1. gas-phase dissociative ionization e⁻ + AlH3(NEtMe2) → AlH3 + NEtMe2⁺ + 2 e⁻: ωB97M-V//ωB97X-D3(BJ) (remark: not checked against measurements) thermochemical threshold at 0 K 8.94 eV
2. polar orthorhombic (Pca21) Hf0.5Zr0.5O2 with Lu on 12.5% of the cation sites and Ta on 12.5% of the cation sites, stress-free, one quasi-random Hf12Zr12Lu4Ta4O64 cell, uniform polarization reversal with oxygen crossing the cation planes, through Pbcm: r²SCAN+rVV10 (remark: not checked against measurements) ferroelectric switching energy barrier 143.0 meV per formula unit, total energy change on polarization reversal with the dopant configuration frozen -0.3 meV per formula unit, P<sub>s</sub> = ΔP/2 along the c axis 67.2 μC/cm2
3. otherwise H-covered 4H-SiC(000-1), reaction Cl* + H* → HCl(g) (recombinative desorption) at two neighbouring top atoms (C-Cl and C-H), 0.98 nm² cell: r²SCAN+rVV10 (remark: its electronic state is in doubt; the saddle may be that of another motion) E<sub>ZPE</sub>(TS) − E<sub>ZPE</sub>(initial state) -0.15 eV
4. Ni(CH<sub>2</sub>CHCH<sub>2</sub>)(ads) on NiAl(110) with Al/Ni termination: rev-vdW-DF2 net charge of the adsorbed species by Bader analysis -0.60 e, adsorbate-induced work function change, one adsorbate per 0.94 nm² -0.45 eV, ω<sub>max</sub> of the adsorbate (harmonic) 3113 cm^-1
5. C in-diffusion at Al-terminated RuAl(100), 1.4 C/nm², most stable site at depth ≤ 2.15 Å → most stable site at 2.15–4.3 Å depth: BEEF-vdW on rescaled rev-vdW-DF2 geometries (remark: not checked against measurements) zero-point-exclusive overall barrier height 1.37 eV
6. gas-phase reaction LaCl3(NCMe) → LaCl3 + MeCN, NCMe: acetonitrile: CCSD(T)//PBE0-D3(BJ) (remark: not checked against measurements) bond dissociation enthalpy (BDE) at 298 K 108.2 kJ mol⁻¹
7. gaseous Ru(C2H4)(CO), name: carbonyl(ethylene)ruthenium: PBE0-D3(BJ)//ωB97X-D3(BJ) (remark: not checked against measurements) anion VDE 1.43 eV
8. sinoite (disilicon dinitride oxide), vacancy–H defect pair (V<sub>O</sub>–H<sub>i</sub>), charge -2, spin 1/2, about C1 symmetry, nucleus: H with 1 Si at 1.56 Å, part of the defect, 1.56 Å from the atom with the most spin: DD-PBE0 on HSE06 geometries isotropic component of the ¹H hyperfine tensor -20.5 MHz, ¹H anisotropic hyperfine constant b (A∥ = a + 2b) -3.62 MHz, atomic spin population (Voronoi partitioning) 0.043 electrons